First-principles data

- pristine TiN(100), reaction [C7H6O]* + Ru(tmm)(CO)3 → [C7H6O]Ru(tmm)(CO)2* + CO (Ru(tmm)(CO)3 = tricarbonyl(trimethylenemethane)ruthenium) at a full inhibitor layer of benzaldehyde (bound by benzaldehyde → benzaldehyde*; 2.2 per nm²), lateral cell area: 1.78 nm²: r²SCAN+rVV10 (remark: not checked against measurements; its electronic state is in doubt; other bonds change too) energy of the adsorbed products relative to the separated reactants 0.66 eV